First-principles data

Formula, Case, Method, Remark, Result
the aqueous cleavage of the Si-N bond of Si(NH2)F2-NHSiH3 (a cluster model of silicon nitride) by two HF, "3 further explicit waters, etchant at 1 mol/L, its parts already together, associative path", DLPNO-CCSD(T)/CBS//B3LYP-D4 plus ωB97M-V/SMD solvation, "this method missed its lab check; the change with temperature is unreliable; probably overstates the barrier, as another protonated group would leave first; rough, as its top isn't a saddle; ωB97M-V's Si-N barriers are far below those from measured etch rates", base-10 logarithm of the per-bond Eyring rate in s⁻¹ at 80 °C and a pre-associated etchant concentration of 1 mol L⁻¹ 5.6
CH3C(O)2CHC(CH3)O* → CH3C(O)2CHC(CH2)O* + H* on Ir(100), -, harmonic transition-state theory on rev-vdW-DF2, this method missed its lab check on barriers, "decadic logarithm of the forward rate coefficient in s⁻¹ at 200 °C 10.0; decadic logarithm of the forward rate coefficient in s⁻¹ at 300 °C 10.6; decadic logarithm of the forward rate coefficient in s⁻¹ at 400 °C 11.0; lg(k_rev/s⁻¹) at 300 °C, site-normalised, unit coverages 3.7"